DFT results

Formula; Symmetry; System; Theory; Remark; Result
SiBiTe3; -; Ge dopant on a Bi site (Ge_Bi) in a sheet, 1/6 substitution; DFT-PBEsol; -; substitution energy E_sub 0.79 eV
Au5Cu4Ga2; C2/m; (100) slab, film 8.5 angstroms in thickness; DFT-PBEsol; -; workfunction 4.68 eV
CaZn2AlSi; I-4m2; neutral Zn on the Al site (Zn_Al), 25-atom cell, μ_i = μ_i(pure element); DFT (LDA); doubtful: it includes the strain energy of another functional's geometry; energy of formation 0.14 eV
CoAl5; P-3m1; -; v2-sregTM; -; calculated energy band gap 0.00 eV
InAl2NP2; I-4m2; O dopant on a N site (O_N), 1/5 substitution; DFT-HSE06; -; "calculated largest gap near E_F 0.816 eV; calculated gap between the highest occupied and lowest unoccupied levels 0.000 eV"
CrB-type nickel monoboride; -; -; WC; -; density of states within about 0.4 eV of the Fermi energy 0.316 states/eV per atom
In8N7As; Pm; neutral In vacancy (V_In) (site 8 of 8), 32-atom cell, μ_i = μ_i(pure element); MACE-MPA-0 (machine-learned potential); -; energy of formation 1.40 eV
In4GaNAs4; I-4; (100) surface, 9.1 Å film; DFT-HSE06; -; calculated energy band gap 1.47 eV
Sr2PbSnO6; P21/c; (010) slab, film 5.9 angstroms in thickness; DFT-HSE06; -; calculated direct band gap 2.765 eV
MgLa2Cu3Zn4; P-4m2; neutral La on the Mg site (La_Mg), 40-atom cell, μ_i = μ_i(pure element); DFT-r2SCAN; -; energy of formation 0.12 eV
In; I4/mmm; Pt substituting for In, 1 in 32; DFT-PBEsol; -; substitution energy E_sub -0.34 eV
VMo; Fd-3m; -; DFT-PBEsol; without LO-TO splitting; top zone-centre optical mode 300 cm-1